DFT results

When TiCoAl (P63/mmc) is calculated with r²SCAN, the formation enthalpy is -0.46 eV/atom. We ran GGA-PBEsol on Cu$_{2}$Al (P-3m1) and found that its formation enthalpy is -0.21 eV/atom. In experiments on Cu2Al (phase not stated), the formation enthalpy is -16.5 kcal/mol (298 K). We ran GGA-PBEsol on Au2AgIn (I-4m2) and found that its formation enthalpy is -0.14 eV/atom. When Nb$_{4}$RuRhAl$_{6}$ (P-3m1) is calculated with MS1, the formation enthalpy is -0.58 eV/atom. When Mn$_{2}$RuSn (F-43m) is calculated with r²SCAN (remark: doubtful: it includes the strain energy of another functional's geometry), the formation enthalpy is -0.02 eV/atom. When Sc$_{3}$Ag$_{3}$Te$_{4}$Se$_{2}$ (C2/m) is calculated with r²SCAN, the formation enthalpy is -1.05 eV/atom. We ran r²SCAN on HfMoSi (Pnma) and found that its formation enthalpy is -0.74 eV/atom. When Sr2AgGa (P4/mmm) is calculated with AM05 (remark: doubtful: it includes the strain energy of another functional's geometry), the formation enthalpy is -0.31 eV/atom.